Task: estimate the r2SCAN molecular dynamics result for one impact of a neutral 25 eV F atom on clean (0001)-oriented ruthenium surface (incident along the normal, aimed at a point 0.1 Å from the highest Ru atom, on a line that passes 0.10 Å from Ru at the top and 1.48 Å from Ru 2.0 Å below the top, slab at 0 K, depths below the host's highest atom, negative above it) (remark: one trajectory, not a mean).
Answer: kinetic energy of the projectile (at 25.4 fs) 13.46 eV

Q: What does rev-vdW-DF2//r2SCAN+rVV10 give for the reaction MoCl5 → MoCl4* + Cl* at a full inhibitor layer of butanal (bound by butanal → C4H7O* + ½ H2; 5.9 per nm²), less one molecule per cell, on Mo (110), bare (1.54 nm² cell) (remark: not checked against measurements; the inhibitors move aside, over an unknown barrier; the top may be a constrained point on the way into the layer)?
A: The transition-state energy (relative to the separated reactants) is -0.07 eV.

Task: estimate the LAK on r2SCAN+rVV10 geometries result for 2H-WS2 (P63/mmc) with Nb on 4.17% of the W sites (7.7×10²⁰ cm⁻³) (bulk layered crystal, periodic array of neutral dopants, at the undoped r2SCAN+rVV10 lattice, no spin-orbit coupling) (remark: the same calculation in HSE06 missed its lab check).
Answer: calculated change in the band gap (undoped host with as many holes in jellium) 0.003 eV, optical effective mass (undoped host with as many holes in jellium) 0.777 m_e and unscreened plasma energy (undoped host with as many holes in jellium) 1.17 eV

Task: estimate the B2GP-PLYP-D3(BJ)//ωB97X-D3(BJ) result for the gas-phase dissociative ionization e⁻ + ZrCl2(OMe) → ZrCl(OMe)⁺ + Cl + 2 e⁻ (remark: not checked against measurements).
Answer: thermochemical threshold energy at 0 K 11.82 eV

Q: What does r2SCAN (VASP) give for a substitutional boron atom occupying the silicon site at the (0001) stacking fault of type I3 (T2) in hexagonal Si (P63/mmc, no. 194) (charge -1, relative to its site in the bulk) (remark: not checked against measurements)?
A: The site energy (1.2 Å from the fault's middle, in hexagonal stacking) is -0.016 eV, the site energy (2.0 Å from the fault's middle, in cubic stacking) is -0.049 eV, the site energy (4.3 Å from the fault's middle, in cubic stacking) is -0.050 eV, the site energy (5.1 Å from the fault's middle, in hexagonal stacking) is -0.013 eV and the site energy (13.8 Å from the fault's middle, in hexagonal stacking) is 0.000 eV.

Task: estimate the transition-state theory on HSE06-D3(BJ)//r2SCAN+rVV10 result for the reaction [C5H7O2]* + WCl5 → Cl* + [C5H7O2]WCl4 at a full inhibitor layer of acetylacetone (enol) (bound by Hacac + NH2* → C5H7O2* + NH3; 3.4 per nm²), less one molecule per cell, on a-Si3N4 surface bearing 4.3 NH2 groups and 4.3 NH groups per nm² (1.16 nm² cell, gas at 10 Pa) (remark: not checked against measurements; its edge-sharing tetrahedra may be unusually reactive; one patch of a glass that a learned potential made; the slab has a lower form; with estimated vibrations).
Answer: log10 of the net rate per site in s⁻¹, ignoring competing reactions (250 °C) -22.5, log10 of the net rate per site in s⁻¹, ignoring competing reactions (400 °C) -17.1 and log10 of the net rate per site in s⁻¹, ignoring competing reactions (550 °C) -14.3

Q: What does r2SCAN on r2SCAN+rVV10 geometries give for an In atom (bonded to 3 C, and to N of the surface) of intact adsorbed InMe3 on bare TiN(100) surface (coverage 0.86 per nm²) (remark: the hole is probably overscreened in this small cell)?
A: The Bader charge of In (with the core hole, counting its charge) is 1.52 e and the adsorbate's gain of Bader electrons with the core hole (which overstates the charge transfer) is 0.46.

Task: estimate the transition-state theory on r2SCAN+rVV10 (no better than guessing on published processes) result for the initial uptake of tricarbonyl(1,3-cyclohexadiene)ruthenium after the inhibitor acetylacetone (enol) (100 Pa; a layer with a one-molecule gap in each cell wherever it stays) on pristine Ru(0001) compared to a-SiO2 with a surface OH density of 4.1 per nm² (precursor at 10 Pa) (remark: this method missed its lab check on sticking probabilities; first steps on ideal surfaces, not a film's selectivity; one patch of a glass that a learned potential made; the limits are for a further step that takes 1 s or no time; the slab has a lower form; this approach missed its lab check on selectivity; uptake on Ru(0001) may be too high; uptake on SiO2 may be too low).
Answer: lower limit of log10 of the uptake rate on Ru(0001) over that on SiO2 (150 °C) 4.6, lower limit of log10 of the uptake rate on Ru(0001) over that on SiO2 (250 °C) 4.8, lower limit of log10 of the uptake rate on Ru(0001) over that on SiO2 (350 °C) 4.9, upper limit of log10 of the uptake rate on Ru(0001) over that on SiO2 (150 °C) 12.4, upper limit of log10 of the uptake rate on Ru(0001) over that on SiO2 (250 °C) 13.5 and upper limit of log10 of the uptake rate on Ru(0001) over that on SiO2 (350 °C) 12.0